DFT results

Crystal  System  Method  Remark  Lower bound on the uptake rate on W(110) relative to that on Si₃N₄ at 150 °C, as log10  Lower bound on the uptake rate on W(110) relative to that on Si₃N₄ at 250 °C, as log10  Lower bound on the uptake rate on W(110) relative to that on Si₃N₄ at 350 °C, as log10  Maximum log10 ratio of uptake rates, W(110) over Si₃N₄, at 150 °C (upper bound)  Maximum log10 ratio of uptake rates, W(110) over Si₃N₄, at 250 °C (upper bound)  Maximum log10 ratio of uptake rates, W(110) over Si₃N₄, at 350 °C (upper bound)
bare W(110) versus amorphous Si3N4 with 4.3 NH2 and 4.3 NH per nm²  initial uptake of HfCl4 after the inhibitor 1,3-dimethylimidazol-2-ylidene (100 Pa; a full layer wherever it stays), precursor at 10 Pa  transition-state theory on rev-vdW-DF2//r2SCAN+rVV10 (no better than guessing on published processes)  this method missed its lab check on sticking probabilities; first steps on ideal surfaces, not a film's selectivity; one patch of a glass that a learned potential made; the limits are for a further step that takes 1 s or no time; the slab has a lower form; this approach missed its lab check on selectivity; uptake on Si3N4 may be too high; uptake on W(110) is rough  -16.3  -16.6  -16.8  -7.5  -7.0  -6.5